HSE06 ΔSCF on r2SCAN geometries run on melt-quenched amorphous InGaZnO4 (quench rate 3 K/ps), Zn atom (neighbours O at 1.89, 1.91, 1.98 and 2.09 Å; nearest metal Zn at 2.68 Å), quenched sample no. 2, free of defects (remark: not checked against measurements; a learned potential made the glass) finished: ΔE_B(Zn 2p) with respect to the pristine-film Zn average = -0.49 eV